Relaxed structures from a DFT study of ScCl3 adsorbed on Al/Sc-terminated Al3Sc(111) precovered with 8.6 CH3 per nm²

They can include metastable forms and reference structures, such as a clean host or a free molecule. Learned potentials proposed many of the starting structures, and made any amorphous part.

A slab (Al48C10Cl3H30Sc17), relaxed in rev-vdW-DF2 with the first 32 atoms held:
108
Lattice="11.5808 0 0 -5.7904 10.0292 0 0 0 25" pbc="T T F"
Sc 0 0 6
Al 2.895 0 6
Sc 5.79 0 6
Al 8.686 0 6
Al -1.448 2.507 6
Al 1.448 2.507 6
Al 4.343 2.507 6
Al 7.238 2.507 6
Sc -2.895 5.015 6
Al 0 5.015 6
Sc 2.895 5.015 6
Al 5.79 5.015 6
Al -4.343 7.522 6
Al -1.448 7.522 6
Al 1.448 7.522 6
Al 4.343 7.522 6
Al 1.448 0.836 8.364
Al 4.343 0.836 8.364
Al 7.238 0.836 8.364
Al 10.133 0.836 8.364
Sc 0 3.343 8.364
Al 2.895 3.343 8.364
Sc 5.79 3.343 8.364
Al 8.686 3.343 8.364
Al -1.448 5.85 8.364
Al 1.448 5.85 8.364
Al 4.343 5.85 8.364
Al 7.238 5.85 8.364
Sc -2.895 8.358 8.364
Al 0 8.358 8.364
Sc 2.895 8.358 8.364
Al 5.79 8.358 8.364
Sc 8.697 1.649 10.746
Al 0.02 1.654 10.749
Sc 2.912 1.699 10.745
Al 5.803 1.658 10.653
Al -1.48 4.174 10.748
Sc -0.03 6.692 10.745
Al -1.448 9.214 10.657
Al 1.427 9.196 10.651
Al 1.453 4.211 10.751
Al 4.341 4.168 10.787
Al 7.252 4.206 10.761
Al -2.88 6.696 10.787
Al 2.909 6.664 10.756
Sc 5.789 6.69 10.778
Al -4.367 9.197 10.756
Al 4.327 9.207 10.79
Al 7.114 2.443 12.879
Al 1.45 7.669 12.878
Al -2.783 9.966 12.884
Sc 5.785 0.005 13.076
Al 1.374 2.438 13.063
Al -1.477 2.618 13.067
Al 0.094 4.995 13.067
Al 5.912 4.968 13.103
Al 4.226 7.446 13.097
Al -4.362 7.667 13.098
Sc 11.566 0.019 13.217
Al 4.363 2.552 13.228
Sc -2.878 5.033 13.224
Sc 2.892 5.001 13.219
Al -1.491 7.527 13.215
Al 2.913 10.006 13.237
C 1.12 1.621 14.963
C 9.509 3.238 14.966
C 6.816 5.002 14.996
C 0.93 5.186 14.964
C 3.802 6.644 14.992
C -4.852 8.434 14.99
C 9.241 0.038 15.222
C 4.028 2.989 15.21
C -1.714 7.018 15.195
H 0.777 9.286 15.249
H -1.036 9.728 15.243
H 6.045 1.047 15.253
H 0.247 1.051 15.326
H -2.127 4.276 15.336
H 1.863 4.722 15.327
H 3.875 5.584 15.3
H 7.701 5.59 15.304
H 5.774 8.902 15.296
H 2.001 1.119 15.384
H 8.628 2.726 15.376
H 0.923 6.205 15.376
C 5.787 0 15.475
H 1.018 2.571 15.514
H -1.204 2.843 15.52
H 6.914 4.01 15.46
H 0.162 4.626 15.522
H 6.005 5.508 15.541
H 2.894 7.051 15.46
H 4.646 7.098 15.533
H 6.698 7.477 15.532
H -4.046 9.017 15.459
H 10.219 0.374 15.6
H 3.246 3.663 15.592
H -1.91 6.005 15.578
H -0.743 7.282 15.646
H 8.527 0.742 15.677
H 3.776 2.015 15.657
H 4.973 3.31 15.669
H -2.461 7.68 15.653
H 3.257 9.086 15.675
Sc -0.025 10.02 17.708
Cl 3.432 0.049 17.965
Cl 6.976 1.978 18.016
Cl 1.082 7.971 17.996

A slab (Al48C10Cl3H30Sc17), relaxed in rev-vdW-DF2 with the first 32 atoms held:
108
Lattice="11.5808 0 0 -5.7904 10.0292 0 0 0 25" pbc="T T F"
Sc 0 0 6
Al 2.895 0 6
Sc 5.79 0 6
Al 8.686 0 6
Al -1.448 2.507 6
Al 1.448 2.507 6
Al 4.343 2.507 6
Al 7.238 2.507 6
Sc -2.895 5.015 6
Al 0 5.015 6
Sc 2.895 5.015 6
Al 5.79 5.015 6
Al -4.343 7.522 6
Al -1.448 7.522 6
Al 1.448 7.522 6
Al 4.343 7.522 6
Al 1.448 0.836 8.364
Al 4.343 0.836 8.364
Al 7.238 0.836 8.364
Al 10.133 0.836 8.364
Sc 0 3.343 8.364
Al 2.895 3.343 8.364
Sc 5.79 3.343 8.364
Al 8.686 3.343 8.364
Al -1.448 5.85 8.364
Al 1.448 5.85 8.364
Al 4.343 5.85 8.364
Al 7.238 5.85 8.364
Sc -2.895 8.358 8.364
Al 0 8.358 8.364
Sc 2.895 8.358 8.364
Al 5.79 8.358 8.364
Al -1.433 9.213 10.632
Sc 2.919 1.675 10.742
Al 5.81 1.676 10.692
Sc 8.736 1.677 10.703
Al 4.321 4.172 10.704
Al 2.905 6.688 10.725
Al -4.383 9.177 10.738
Al 1.443 9.203 10.733
Al 0.048 1.671 10.764
Al -1.466 4.198 10.758
Al 1.458 4.203 10.751
Al 7.253 4.196 10.765
Al -2.89 6.684 10.787
Sc -0.009 6.71 10.79
Sc 5.767 6.657 10.796
Al 4.345 9.219 10.767
Al 7.179 2.419 12.887
Al -2.823 9.899 12.85
Sc 5.738 0.015 13.043
Al 8.723 0.055 13.126
Al 1.484 2.427 13.126
Al -1.433 2.638 13.063
Al 0.116 4.995 13.063
Sc 2.885 5.039 13.127
Al 4.198 7.457 13.057
Al 7.143 7.629 13.087
Al 1.37 7.706 13.063
Sc 11.562 0.021 13.209
Al 4.357 2.54 13.207
Al 5.853 4.874 13.161
Sc 8.665 5.016 13.245
Al -1.591 7.499 13.153
C 3.889 6.526 14.941
C 0.785 8.575 14.931
C 1.24 1.611 15.028
C 9.637 3.198 15.005
C 1.061 5.067 14.954
C -4.797 8.436 14.988
C 9.433 0.017 15.082
C 6.649 4.845 15.105
C -1.98 6.702 15.055
H 0.825 9.672 15.121
C 4.697 1.703 15.169
H 1.999 4.538 15.227
H 3.909 5.438 15.168
H 4.716 0.606 15.319
H 5.87 8.954 15.33
H 10.332 0.543 15.433
H 0.379 1.031 15.396
H 2.118 1.05 15.376
H 8.797 2.641 15.443
H -2.026 4.24 15.358
H 7.511 4.225 15.389
H -2.863 6.109 15.352
H 4.813 6.873 15.423
H -3.94 8.977 15.411
H 5.609 2.217 15.511
H -1.036 2.845 15.522
H 5.796 4.282 15.521
H 0.3 4.469 15.481
H 1.088 6.04 15.463
H 3.061 6.941 15.532
H 6.73 7.49 15.544
H -2.182 7.669 15.548
H -0.092 8.18 15.459
H 1.658 8.25 15.518
H 3.657 9.045 15.53
H 8.622 0.57 15.583
H 3.763 2.137 15.568
H 1.186 2.531 15.633
H -1.115 6.265 15.57
H 6.696 5.762 15.707
Sc 4.76 1.569 17.562
Cl -2.19 9.61 17.844
Cl 7.059 1.516 17.857
Cl 3.653 3.571 17.951

A slab (Al48C10Cl3H30Sc17), relaxed in rev-vdW-DF2 with the first 32 atoms held:
108
Lattice="11.5808 0 0 -5.7904 10.0292 0 0 0 25" pbc="T T F"
Sc 0 0 6
Al 2.895 0 6
Sc 5.79 0 6
Al 8.686 0 6
Al -1.448 2.507 6
Al 1.448 2.507 6
Al 4.343 2.507 6
Al 7.238 2.507 6
Sc -2.895 5.015 6
Al 0 5.015 6
Sc 2.895 5.015 6
Al 5.79 5.015 6
Al -4.343 7.522 6
Al -1.448 7.522 6
Al 1.448 7.522 6
Al 4.343 7.522 6
Al 1.448 0.836 8.364
Al 4.343 0.836 8.364
Al 7.238 0.836 8.364
Al 10.133 0.836 8.364
Sc 0 3.343 8.364
Al 2.895 3.343 8.364
Sc 5.79 3.343 8.364
Al 8.686 3.343 8.364
Al -1.448 5.85 8.364
Al 1.448 5.85 8.364
Al 4.343 5.85 8.364
Al 7.238 5.85 8.364
Sc -2.895 8.358 8.364
Al 0 8.358 8.364
Sc 2.895 8.358 8.364
Al 5.79 8.358 8.364
Sc 2.88 1.652 10.711
Al 5.792 1.685 10.747
Al -1.457 4.168 10.723
Al 1.458 4.197 10.728
Al 4.332 4.179 10.685
Al 7.237 4.207 10.687
Al -2.889 6.681 10.743
Al 2.909 6.692 10.714
Sc 5.772 6.7 10.735
Al -1.449 9.221 10.725
Al 1.407 9.216 10.743
Al 0.023 1.657 10.761
Sc 8.674 1.69 10.816
Sc 0.001 6.69 10.761
Al -4.385 9.175 10.757
Al 4.341 9.241 10.761
Al 4.305 2.65 12.937
Al 5.899 4.942 12.972
Al 0.169 4.984 13.035
Al -1.545 7.438 13.03
Al 1.403 7.681 13.046
Al -2.797 9.976 13.031
Al 1.464 2.424 13.115
Al -1.429 2.655 13.061
Sc -2.862 5.009 13.119
Sc 2.917 5.042 13.093
Al 4.236 7.439 13.054
Al 7.161 7.565 13.127
Al 2.993 10.015 13.123
Sc 0.006 0.001 13.229
Sc 5.762 0.015 13.175
Al 7.108 2.508 13.175
C 3.868 0.225 14.926
C 9.551 3.424 14.939
C 1.138 5.007 14.919
C 3.985 6.397 14.902
C -1.969 6.611 14.927
C 1.046 1.704 15.037
C 0.93 8.407 14.976
H 3.99 5.295 15.07
C 6.757 8.181 15.081
C 3.764 9.999 15.072
H 8.595 3.934 15.181
H 2.093 4.488 15.15
H -2.897 6.064 15.199
H 3.87 1.262 15.291
C 6.621 2.153 15.252
H 6.079 3.119 15.255
H 0.982 9.473 15.268
H -1.008 9.765 15.302
H 10.489 0.461 15.392
H 1.002 0.647 15.352
H 9.446 2.451 15.44
H -1.141 6.11 15.448
H 4.941 6.676 15.362
H -2.121 7.572 15.444
H 5.851 8.707 15.417
H 1.962 2.065 15.533
H 0.212 2.223 15.529
H -1.262 3.964 15.506
H 0.431 4.364 15.459
H 1.158 5.961 15.461
H 6.67 7.181 15.539
H 0.083 7.958 15.511
H 1.838 8.02 15.461
H 3.75 9.004 15.536
H -2.693 9.746 15.522
H 8.777 0.549 15.596
H 5.975 1.32 15.566
H 3.202 6.795 15.566
H -3.976 8.647 15.592
H 7.565 2.164 15.82
Cl 3.755 3.211 17.342
Sc 6.049 2.897 17.5
Cl 7.203 4.909 17.506
Cl 6.849 1.109 18.708

A slab (Al48C10H30Sc16), relaxed in rev-vdW-DF2 with the first 32 atoms held:
104
Lattice="11.5808 0 0 -5.7904 10.0292 0 0 0 25" pbc="T T F"
Sc 0 0 6
Al 2.895 0 6
Sc 5.79 0 6
Al 8.686 0 6
Al -1.448 2.507 6
Al 1.448 2.507 6
Al 4.343 2.507 6
Al 7.238 2.507 6
Sc -2.895 5.015 6
Al 0 5.015 6
Sc 2.895 5.015 6
Al 5.79 5.015 6
Al -4.343 7.522 6
Al -1.448 7.522 6
Al 1.448 7.522 6
Al 4.343 7.522 6
Al 1.448 0.836 8.364
Al 4.343 0.836 8.364
Al 7.238 0.836 8.364
Al 10.133 0.836 8.364
Sc 0 3.343 8.364
Al 2.895 3.343 8.364
Sc 5.79 3.343 8.364
Al 8.686 3.343 8.364
Al -1.448 5.85 8.364
Al 1.448 5.85 8.364
Al 4.343 5.85 8.364
Al 7.238 5.85 8.364
Sc -2.895 8.358 8.364
Al 0 8.358 8.364
Sc 2.895 8.358 8.364
Al 5.79 8.358 8.364
Al 5.803 1.647 10.668
Al 0.02 1.653 10.742
Sc 2.911 1.699 10.75
Al -1.481 4.173 10.742
Al 1.454 4.212 10.744
Al 2.906 6.665 10.749
Al -4.366 9.198 10.747
Al -1.44 9.219 10.67
Al 1.418 9.2 10.665
Sc 8.697 1.648 10.752
Al 4.342 4.165 10.779
Al 7.254 4.204 10.756
Al -2.879 6.697 10.778
Sc -0.031 6.691 10.751
Sc 5.788 6.69 10.771
Al 4.324 9.207 10.781
Al 7.114 2.447 12.884
Al 1.454 7.665 12.882
Al -2.791 9.962 12.887
Al 1.366 2.442 13.058
Al -1.473 2.62 13.065
Al 0.094 4.985 13.063
Al 5.917 4.971 13.088
Al 4.224 7.443 13.082
Al -4.372 7.67 13.08
Sc 5.781 0.003 13.189
Sc 11.563 0.018 13.197
Al 4.371 2.563 13.222
Sc -2.875 5.04 13.207
Sc 2.895 4.999 13.201
Al -1.51 7.532 13.2
Al 2.916 9.991 13.239
C 1.132 1.626 14.968
C 9.503 3.206 14.974
C 6.817 5.01 14.994
C 0.908 5.202 14.972
C 3.808 6.628 14.987
C -4.871 8.434 14.985
C 9.267 0.028 15.227
C 4.002 3.028 15.202
C -1.759 6.955 15.171
H 0.299 0.998 15.325
H 8.649 2.623 15.347
H -2.234 4.235 15.338
H 1.88 4.822 15.328
H 3.871 5.567 15.293
H 7.712 5.583 15.302
H 5.764 8.92 15.289
H 2.05 1.166 15.361
H 6.903 4.008 15.437
H 0.83 6.23 15.352
H 2.895 7.044 15.435
H -4.049 9.008 15.437
H 0.983 2.565 15.525
H -1.192 2.878 15.543
H 0.185 4.594 15.541
H 6.01 5.522 15.537
H -1.744 5.923 15.549
H 4.652 7.082 15.525
H 6.668 7.476 15.521
C -0.035 9.992 15.468
H 10.168 0.534 15.602
H 3.934 2.012 15.622
H 3.108 3.546 15.575
H -0.851 7.416 15.591
H -2.609 7.475 15.629
H 8.425 0.589 15.661
H 4.883 3.496 15.66
H 3.443 9.054 15.667
H 6.141 0.917 15.874
H 0.602 9.192 15.888
H -1.046 9.851 15.894
